First-principles data

We ran BEEF-vdW on rev-vdW-DF2 geometries on an ordered monolayer of the phosphonic acid C6H7O3P (R-PO(OH)2 → RPO3H* + ½ H2, R = phenyl) on bare Pt(111) surface (remark: this kind of calculation missed its lab check; at one density or more, includes a rearrangement of the surface) and found that its packing density with the lowest energy per molecule (out of 3.75, 4.28 and 5) is 3.75 molecules/nm². We ran HSE06 on r2SCAN geometries on a Zn atom (bonded to 4 O; 3.74 Å from the defect) at an O vacancy (charge +2; the missing O was bonded to 3 Ga; nearest metals Ga at 1.7 Å, Ga at 1.9 Å, Ga at 2.5 Å, Ga at 3.3 Å and Zn at 3.3 Å) in Ga-Zn-O in the amorphous phase (Ga:Zn at. ratio 2:1) (remark: such values missed their lab check; a learned potential made the glass; includes a lasting rearrangement of the glass; the sign means little, as η is near 1) and found that its quadrupole coupling C_Q of ⁶⁷Zn is -19.3 MHz. When calcium diffusion via vacancies in hexagonal tungsten carbide (space group #187) (on W's site, paired with a vacancy of W) is calculated with PBEsol on r2SCAN geometries (remark: not checked against measurements; may not be converged with the cell's size), the solute-vacancy binding energy (positive if they attract) is 1.54 eV. We ran rev-vdW-DF2 on an ordered monolayer of the alkyne C20H38 (R-C≡CH → RCC* + ½ H2, R = octadecyl) on bare RuAl(110) (remark: not checked against measurements; r2SCAN+rVV10's magnetism here may be an artefact; a small difference, which magnifies errors) and found that its reaction energy per added molecule (on going from 3.19 to 3.99 per nm², negative if favourable) is -4.1 eV and its reaction energy per added molecule (on going from 3.99 to 5.32 per nm², negative if favourable) is -3.0 eV. We ran DFT (r2SCAN) on the F_i-In_Ga complex in gallium nitride (charge -1, Cs symmetry, local vibrational mode: the 4th highest of 7 found about its light atoms, mostly of atoms other than the defect's F, in a phonon gap) (remark: its lab check passed, but had no case like this; further local modes may be missing) and found that its harmonic wavenumber is 520 cm-1. We ran hybrid DFT (HSE06) on a Mo_i center in rhombohedral lanthanum aluminate (remark: the guest may have taken a host atom's site) and found that its distance from the Mo atom to its nearest neighbour, O (charge +6) is 1.79 Å, its distance from the Mo atom to its nearest neighbour, O (charge +5) is 1.88 Å and its distance from the Mo atom to its nearest neighbour, O (charge +4) is 1.93 Å. We ran DD-PBE0 on HSE06 geometries on the V_O-Sc_Mg complex in magnesium oxide (charge 0, spin 1/2, about C2v symmetry, nucleus: Sc with 5 O at 2.13 to 2.25 Å, part of the defect and with the most spin) (remark: not checked against measurements) and found that its quadrupole coupling eQVzz/h of ⁴⁵Sc is 6.20 MHz. We ran PBEsol on HSE06 geometries on F on O's site next to Sr on Hf's site in HfZrO4 (space group Pc) (polar orthorhombic phase, Hf and Zr in alternate (001) planes, charge 0, spin 1/2, on the O site with 2 Hf and 1 Zr at a mean 2.11 Å, about C1 symmetry, nucleus: Hf with 7 O at 2.01 to 2.25 Å, 2.19 Å from the atom with the most spin) (remark: this charge is never the stable one; the defect's images may have set the spin's place; the isotropic part lacks core polarization) and found that its isotropic ¹⁷⁷Hf hyperfine coupling a is -18.5 MHz and its axial ¹⁷⁷Hf hyperfine coupling b (A∥ = a + 2b) is -0.41 MHz. We ran ωB97M-V/C-PCM//B3LYP-D4 on the aqueous cleavage of the Hf-O bond of Hf(OH)3-OHf(OH)3 (a cluster model of HfO2) by water (4 further explicit waters, in pure water, hydrolysis) (remark: this method missed its lab check; the metal has fewer neighbors than in many solids, so may react far more easily than its film; the metal may hold too few waters; ωB97M-V's barriers on metals are below measured ones; forms with a further bridge, which can be much lower, were left out) and found that its Gibbs energy barrier at 25 °C (largest rise from the reactants or any minimum reached first) is 58.8 kJ/mol and its log10 of the Eyring rate per bond in s⁻¹ (25 °C, in pure water) is 2.5. We ran optB86b-vdW on r2SCAN geometries on Os on Ti's site in TiSi2 (space group Cmcm) (rich limits set by the pure elements or spontaneous vacancies, ignoring other compounds) (remark: not checked against measurements) and found that its solution energy (Ti-rich, Os from bulk Os) is 2.78 eV and its solution energy (Si-rich, Os from bulk Os) is 1.08 eV. We ran r2SCAN-D4/SMD//B3LYP-D4 on the Si–Si bond of the Si cluster SiF3–SiH3 oxidized by aqueous H2O2 in the presence of F⁻ (3 further explicit waters, etchant at 1 mol/L, its parts already together, an alternative to the lowest path found, multistep oxidation) (remark: this method missed its lab check) and found that its Gibbs energy barrier at 25 °C (largest rise from the reactants or any minimum reached first) is 19.4 kJ/mol. When an O atom (bonded to 2 In and 1 Zn; 3.15 Å from the defect) at an O vacancy (charge +2; the missing O was bonded to 2 In and 2 Zn; nearest metals In at 2.4 Å, In at 2.5 Å, Zn at 2.6 Å, Zn at 2.6 Å and Zn at 3.4 Å) in In-Zn-O in the amorphous phase (In:Zn at. ratio 1:5) is calculated with DFT (r2SCAN) (remark: not checked against measurements; a learned potential made the glass; without the cell's charged background, about 0.2 eV higher per unit of positive charge; with the core hole its sign may differ), the initial-state O 1s binding-energy shift (relative to its element's mean in the defect-free film) is -0.24 eV and the initial-state O 1s binding-energy shift (relative to the same atom without the defect) is 0.23 eV.